Computed values

Q: What does DFT-PBEsol give for Ta₂W₃N₅ [Cm] (-1.5% biaxial strain in the (010) plane)?
A: The average volume per atom is 10.1 A^3/atom.